vdW-DF2 gives pyridine adsorbed on Ru(0001), with a quarter layer of O in hcp hollows (2×2) (coverage 0.99 per nm², intact) a shortest bond from adsorbate N to surface Ru of 2.34 Å.